Crystal	Space group	Case	Method	Remark	Result
α-cristobalite SiO$_2$(101) slab bearing 4.9 single silanols (≡Si-OH) per square nanometer of surface	-	band of the O-H stretch of hydrogen-bonded OH bonded to Si (one mode per cell) at the reacting site after the step O-Hf(C5H5)(NMe2)(OH)* + H2O → O-Hf(C5H5)(OH)2* + HNMe2 (earlier: HfCp(NMe2)3 binds at O-H and loses NMe2 as HNMe2, then H2O replaces the grafted group's NMe2 with OH, releasing HNMe2), 1.6 nm² per periodic cell	rev-vdW-DF2	not checked against measurements; the product may have lower forms	infrared intensity (per cell, field normal to the surface) 190 km/mol
F-terminated amorphous HfO$_2$ (6.7 F nm⁻²)	-	Cl atom (bonded to Al) of intact adsorbed AlCl3, surface concentration Γ = 0.84 nm⁻²	HSE06 ΔSCF on r2SCAN+rVV10 geometries	not checked against measurements; one small patch, and a learned potential made the glass; the surface is metastable, as it has a lower form	core-level Cl 2p3/2 binding-energy shift (relative to Cl bonded to Al in gaseous AlCl3) -0.80 eV
4H-silicon carbide	P6$_3$mc, #186	O–Mg complex (O$_{i}$–Mg$_{Si}$), 4H polytype, charge -1, spin 1/2, on the quasi-cubic site of Si, about Cs symmetry, nucleus: Si with 4 C at 1.85 to 1.89 Å, 4.46 Å from the atom with the most spin, mean of 2 alike	HSE06	the isotropic part lacks core polarization	isotropic ²⁹Si hyperfine coupling a -11.0 MHz; axial ²⁹Si hyperfine coupling b (A∥ = a + 2b) -1.47 MHz
Ge diffusion within the Σ5 symmetric tilt grain boundary with (210) boundary plane and [001] tilt axis in fcc Ir	-	-	PBEsol	the same calculation in r2SCAN missed its lab check	migration barrier of the pair of substitutional Ge and a vacancy on Ir sites (along [001]) 1.52 eV; migration barrier of the pair of substitutional Ge and a vacancy on Ir sites (along [1-20]) 2.05 eV; migration barrier of the Ge interstitial or interstitialcy (along [001]) 1.35 eV; migration barrier of the Ge interstitial or interstitialcy (along [1-20]) 2.29 eV